Simulation summary

At the Boltzmann equation in r2SCAN level, CsNdCdTe3 (Cmcm) shows a r2SCAN BTE coherent share of κ$_{lat}$ at room temperature of 10.43 %, a κ$_L$ anisotropy (max/min) at room temperature from the r²SCAN phonon BTE of 3.89, a lattice contribution to the thermal conductivity along the least conducting axis at room temperature, calculated by solving the BTE with the r²SCAN functional of 0.28 W/mK, a r2SCAN BTE mode-averaged phonon linewidth normalized by frequency at room temperature of 2.93 % and a mean phonon thermal conductivity at room temperature calculated with the r2SCAN functional of 0.70 W/mK.

According to Boltzmann equation in r2SCAN+rVV10, As3 In5 S3 (Pmm2, #25) has a r2SCAN BTE coherent share of κ$_{lat}$ at room temperature of 2.00 %, a κ$_L$ anisotropy (max/min) at room temperature from the r²SCAN phonon BTE of 2.72, a lattice contribution to the thermal conductivity along the least conducting axis at room temperature, calculated by solving the BTE with the r²SCAN functional of 2.32 W/mK, a r2SCAN BTE mode-averaged phonon linewidth normalized by frequency at room temperature of 1.70 % and an isotropically averaged lattice contribution to the thermal conductivity at room temperature (vdW-corrected r2SCAN) of 4 W/mK.

At the Boltzmann equation in r2SCAN level, Sr2GeSe2S2 (Ama2) shows a r2SCAN BTE coherent share of κ$_{lat}$ at room temperature of 14.45 %, a κ$_L$ anisotropy (max/min) at room temperature from the r²SCAN phonon BTE of 1.03, a lattice contribution to the thermal conductivity along the least conducting axis at room temperature, calculated by solving the BTE with the r²SCAN functional of 0.90 W/mK, a r2SCAN BTE mode-averaged phonon linewidth normalized by frequency at room temperature of 2.82 % and a mean phonon thermal conductivity at room temperature calculated with the r2SCAN functional of 0.918 W/mK.

According to Boltzmann equation in r2SCAN+rVV10, Bi4 Cd1 Se7 (P$\bar{3}$m1, #164) has a r2SCAN BTE coherent share of κ$_{lat}$ at room temperature of 14.34 %, a r2SCAN BTE mode-averaged phonon linewidth normalized by frequency at room temperature of 4.12 % and a directionally averaged lattice thermal conductivity κ$_L$ at room temperature from the r2SCAN phonon BTE of 1.49 W/mK.

At the Boltzmann equation in r2SCAN level, beta-Ca$_2$SiO$_4$ (P2$_1$/c, #14) shows a r2SCAN BTE coherent share of κ$_{lat}$ at room temperature of 23.58 %, a κ$_L$ anisotropy (max/min) at room temperature from the r²SCAN phonon BTE of 1.31, a lattice contribution to the thermal conductivity along the least conducting axis at room temperature, calculated by solving the BTE with the r²SCAN functional of 2.60 W/mK, a r2SCAN BTE mode-averaged phonon linewidth normalized by frequency at room temperature of 2.73 % and a mean phonon thermal conductivity at room temperature calculated with the r2SCAN functional of 2.89 W/mK.

According to Boltzmann equation in r2SCAN, CdGaPS (R3m) has a r2SCAN BTE coherent share of κ$_{lat}$ at room temperature of 0.00 %, a κ$_L$ anisotropy (max/min) at room temperature from the r²SCAN phonon BTE of 1.30, a lattice thermal conductivity along the least conductive direction at room temperature (r2SCAN) of 16.0 W/mK, a r2SCAN BTE mode-averaged phonon linewidth normalized by frequency at room temperature of 0.70 % and a directionally averaged lattice thermal conductivity κ$_L$ at room temperature from the r2SCAN phonon BTE of 19.06 W/mK.

At the Boltzmann equation in r2SCAN level, CaSnO3 (Pnma) shows a r2SCAN BTE coherent share of κ$_{lat}$ at room temperature of 7.86 %, a κ$_L$ anisotropy (max/min) at room temperature from the r²SCAN phonon BTE of 1.07, a lattice contribution to the thermal conductivity along the least conducting axis at room temperature, calculated by solving the BTE with the r²SCAN functional of 6.58 W/mK, a r2SCAN BTE mode-averaged phonon linewidth normalized by frequency at room temperature of 1.96 % and a mean phonon thermal conductivity at room temperature calculated with the r2SCAN functional of 6.86 W/mK. In experiments on CaSnO3 (Pnma), the thermal conductivity is 0.0302 W/(cm K) (317.9 K, specimen density 5.08 g/cm3, 0.57% water absorption, second run).

According to Boltzmann equation in r2SCAN+rVV10, Ag2BeSnSe4 (I-42m) has a r2SCAN BTE coherent share of κ$_{lat}$ at room temperature of 16.00 %, a κ$_L$ anisotropy (max/min) at room temperature from the r²SCAN phonon BTE of 1.63, a lattice contribution to the thermal conductivity along the least conducting axis at room temperature, calculated by solving the BTE with the r²SCAN functional of 0.66 W/mK, a r2SCAN BTE mode-averaged phonon linewidth normalized by frequency at room temperature of 5.90 %, a directionally averaged lattice thermal conductivity κ$_L$ at room temperature from the r2SCAN phonon BTE of 0.94 W/mK and an average lattice thermal conductivity at room temperature for a grain size of 20 nm (r2SCAN+rVV10) of 0.624 W/mK.

At the Boltzmann equation in r2SCAN level, Al9 B1 O19 Si2 (Cm, #8) shows a r2SCAN BTE coherent share of κ$_{lat}$ at room temperature of 5.55 %, a κ$_L$ anisotropy (max/min) at room temperature from the r²SCAN phonon BTE of 1.59, a lattice contribution to the thermal conductivity along the least conducting axis at room temperature, calculated by solving the BTE with the r²SCAN functional of 10.03 W/mK, a r2SCAN BTE mode-averaged phonon linewidth normalized by frequency at room temperature of 0.84 % and a mean phonon thermal conductivity at room temperature calculated with the r2SCAN functional of 12.8 W/mK.

At the Boltzmann equation in r2SCAN level, Cu2 Hf1 Se3 (C2/m, #12) shows a r2SCAN BTE coherent share of κ$_{lat}$ at room temperature of 11.11 %, a κ$_L$ anisotropy (max/min) at room temperature from the r²SCAN phonon BTE of 2.12, a lattice contribution to the thermal conductivity along the least conducting axis at room temperature, calculated by solving the BTE with the r²SCAN functional of 0.82 W/mK, a r2SCAN BTE mode-averaged phonon linewidth normalized by frequency at room temperature of 5.51 % and a mean phonon thermal conductivity at room temperature calculated with the r2SCAN functional of 1.34 W/mK.

According to Boltzmann equation in r2SCAN+rVV10, Cd1 Cu2 Se1 Sn1 Te3 (Cm, #8) has a r2SCAN BTE coherent share of κ$_{lat}$ at room temperature of 2.02 %, a r2SCAN+rVV10 anisotropy ratio (max/min) of the lattice thermal conductivity at room temperature of 1.19, a minimum over directions of the lattice thermal conductivity (LTC) at room temperature using r²SCAN with a dispersion correction of 3.89 W/mK, a mode-averaged phonon linewidth normalized by frequency at room temperature in r2SCAN with van der Waals corrections of 2.4 % and a directionally averaged lattice thermal conductivity κ$_L$ at room temperature from the r2SCAN phonon BTE of 4.38 W/mK.

At the Boltzmann equation in r2SCAN level, chalcopyrite MgSiP$_2$ (I$\bar{4}$2d, #122) shows a r2SCAN BTE coherent share of κ$_{lat}$ at room temperature of 0.86 %, a κ$_L$ anisotropy (max/min) at room temperature from the r²SCAN phonon BTE of 1.02, a lattice contribution to the thermal conductivity along the least conducting axis at room temperature, calculated by solving the BTE with the r²SCAN functional of 26.02 W/mK, a r2SCAN BTE mode-averaged phonon linewidth normalized by frequency at room temperature of 0.58 % and a mean phonon thermal conductivity at room temperature calculated with the r2SCAN functional of 26.4 W/mK.

At the Boltzmann equation in r2SCAN+rVV10 level, S1 Se1 Zr1 (P3m1, #156) shows a r2SCAN BTE coherent share of κ$_{lat}$ at room temperature of 0.79 %, a r2SCAN+rVV10 anisotropy ratio (max/min) of the lattice thermal conductivity at room temperature of 4.03, a lattice contribution to the thermal conductivity along the least conducting axis at room temperature, calculated by solving the BTE with the r²SCAN functional of 3.13 W/mK, a mode-averaged phonon linewidth normalized by frequency at room temperature in r2SCAN with van der Waals corrections of 2.4 % and a directionally averaged lattice thermal conductivity κ$_L$ at room temperature from the r2SCAN phonon BTE of 9.46 W/mK.

According to Boltzmann equation in r2SCAN, Ba1 O7 Si2 Zn2 (Cmcm, #63) has a r2SCAN BTE coherent share of κ$_{lat}$ at room temperature of 11.00 %, a κ$_L$ anisotropy (max/min) at room temperature from the r²SCAN phonon BTE of 1.71, a lattice contribution to the thermal conductivity along the least conducting axis at room temperature, calculated by solving the BTE with the r²SCAN functional of 1.98 W/mK, a mode-averaged phonon linewidth normalized by frequency at room temperature with the r2SCAN meta-GGA of 2.3 % and a mean phonon thermal conductivity at room temperature calculated with the r2SCAN functional of 2.76 W/mK.

At the Boltzmann equation in r2SCAN+rVV10 level, Bi2 Se1 Te2 (R$\bar{3}$m, #166) (remark: relaxed again to a volume 8% larger than its try's) shows a r2SCAN BTE coherent share of κ$_{lat}$ at room temperature of 5.80 %, a κ$_L$ anisotropy (max/min) at room temperature from the r²SCAN phonon BTE of 3.29, a lattice contribution to the thermal conductivity along the least conducting axis at room temperature, calculated by solving the BTE with the r²SCAN functional of 0.74 W/mK, a r2SCAN BTE mode-averaged phonon linewidth normalized by frequency at room temperature of 2.99 % and a directionally averaged lattice thermal conductivity κ$_L$ at room temperature from the r2SCAN phonon BTE of 1.88 W/mK. Experiment gives it a thermal conductivity of 0.013 W/(cm K) (300 K, lattice part, n-type).

According to Boltzmann equation in r2SCAN, O6 Te1 Y2 (P2$_1$2$_1$2$_1$, #19) has a r2SCAN BTE coherent share of κ$_{lat}$ at room temperature of 8.20 %, a κ$_L$ anisotropy (max/min) at room temperature from the r²SCAN phonon BTE of 1.11, a lattice contribution to the thermal conductivity along the least conducting axis at room temperature, calculated by solving the BTE with the r²SCAN functional of 4.16 W/mK, a mode-averaged phonon linewidth normalized by frequency at room temperature with the r2SCAN meta-GGA of 1.6 % and a mean phonon thermal conductivity at room temperature calculated with the r2SCAN functional of 4.34 W/mK.

According to Boltzmann equation in r2SCAN, As1 In1 Mg2 N4 (Pmn2$_1$, #31) has a r2SCAN BTE coherent share of κ$_{lat}$ at room temperature of 0.42 %, a κ$_L$ anisotropy (max/min) at room temperature from the r²SCAN phonon BTE of 1.31, a lattice contribution to the thermal conductivity along the least conducting axis at room temperature, calculated by solving the BTE with the r²SCAN functional of 30.02 W/mK, a mode-averaged phonon linewidth normalized by frequency at room temperature with the r2SCAN meta-GGA of 0.5 % and a mean phonon thermal conductivity at room temperature calculated with the r2SCAN functional of 36.19 W/mK.

At the Boltzmann equation in r2SCAN+rVV10 level, orthorhombic Bi2Se3 (Pnma) shows a r2SCAN BTE coherent share of κ$_{lat}$ at room temperature of 18.10 %, a r2SCAN BTE mode-averaged phonon linewidth normalized by frequency at room temperature of 3.76 % and a directionally averaged lattice thermal conductivity κ$_L$ at room temperature from the r2SCAN phonon BTE of 0.92 W/mK. Experiment gives Bi2Se3 (R-3m) a thermal conductivity of 2.4 W/(m K) (298 K).

According to Boltzmann equation in r2SCAN, AgZnGaS3 (Cm) has a r2SCAN BTE coherent share of κ$_{lat}$ at room temperature of 2.88 %, a κ$_L$ anisotropy (max/min) at room temperature from the r²SCAN phonon BTE of 1.44, a lattice contribution to the thermal conductivity along the least conducting axis at room temperature, calculated by solving the BTE with the r²SCAN functional of 2.53 W/mK, a r2SCAN BTE mode-averaged phonon linewidth normalized by frequency at room temperature of 2.75 %, a directionally averaged lattice thermal conductivity κ$_L$ at room temperature from the r2SCAN phonon BTE of 3.08 W/mK and an average lattice thermal conductivity at room temperature for a grain size of 20 nm (r2SCAN) of 1.1 W/mK.

According to Boltzmann equation in r2SCAN+rVV10, As4 Be1 Mg1 Sn2 (I$\bar{4}$, #82) has a r2SCAN BTE coherent share of κ$_{lat}$ at room temperature of 0.27 %, a κ$_L$ anisotropy (max/min) at room temperature from the r²SCAN phonon BTE of 1.10, a lattice contribution to the thermal conductivity along the least conducting axis at room temperature, calculated by solving the BTE with the r²SCAN functional of 14.98 W/mK, a r2SCAN BTE mode-averaged phonon linewidth normalized by frequency at room temperature of 0.56 % and an isotropically averaged lattice contribution to the thermal conductivity at room temperature (vdW-corrected r2SCAN) of 15.9 W/mK.

At the Boltzmann equation in r2SCAN+rVV10 level, As2 Ca4 S1 (I$\bar{4}$2d, #122) shows a r2SCAN BTE coherent share of κ$_{lat}$ at room temperature of 14.71 %, a κ$_L$ anisotropy (max/min) at room temperature from the r²SCAN phonon BTE of 1.22, a lattice contribution to the thermal conductivity along the least conducting axis at room temperature, calculated by solving the BTE with the r²SCAN functional of 2.13 W/mK, a r2SCAN BTE mode-averaged phonon linewidth normalized by frequency at room temperature of 1.79 % and a directionally averaged lattice thermal conductivity κ$_L$ at room temperature from the r2SCAN phonon BTE of 2.29 W/mK.

At the Boltzmann equation in r2SCAN level, O8 Si1 Zr3 (P$\bar{4}$3m, #215) shows a r2SCAN BTE coherent share of κ$_{lat}$ at room temperature of 6.41 %, a κ$_L$ anisotropy (max/min) at room temperature from the r²SCAN phonon BTE of 1.00, a lattice contribution to the thermal conductivity along the least conducting axis at room temperature, calculated by solving the BTE with the r²SCAN functional of 7.40 W/mK, a r2SCAN BTE mode-averaged phonon linewidth normalized by frequency at room temperature of 1.68 %, a directionally averaged lattice thermal conductivity κ$_L$ at room temperature from the r2SCAN phonon BTE of 7.40 W/mK and an average lattice thermal conductivity at room temperature for a grain size of 20 nm (r2SCAN) of 3.66 W/mK.

At the Boltzmann equation in r2SCAN level, w-AlN shows a r2SCAN BTE coherent share of κ$_{lat}$ at room temperature of 0.03 %, a κ$_L$ anisotropy (max/min) at room temperature from the r²SCAN phonon BTE of 1.11, a lattice contribution to the thermal conductivity along the least conducting axis at room temperature, calculated by solving the BTE with the r²SCAN functional of 308.54 W/mK, a r2SCAN BTE mode-averaged phonon linewidth normalized by frequency at room temperature of 0.19 % and a mean phonon thermal conductivity at room temperature calculated with the r2SCAN functional of 330.6 W/mK. When it is measured, the thermal conductivity is 180 W/(m K) (wurtzite, ceramic).

According to Boltzmann equation in r2SCAN, olivine-type Mg$_2$SiS$_4$ has a r2SCAN BTE coherent share of κ$_{lat}$ at room temperature of 9.05 %, a κ$_L$ anisotropy (max/min) at room temperature from the r²SCAN phonon BTE of 2.04, a lattice contribution to the thermal conductivity along the least conducting axis at room temperature, calculated by solving the BTE with the r²SCAN functional of 3.21 W/mK, a r2SCAN BTE mode-averaged phonon linewidth normalized by frequency at room temperature of 1.49 % and a directionally averaged lattice thermal conductivity κ$_L$ at room temperature from the r2SCAN phonon BTE of 4.69 W/mK.